Crystal & Space group & Method & Static dielectric constant κ \\
\hline
zinc metasilicate & R3c & r2SCAN+D3(BJ) & 25.2 \\